Calculated properties

Calculations on ZrSnGeSiO8 (No. 6) with SevenNet-0 (machine-learned potential) yield a heat of formation of -2.2 eV/atom.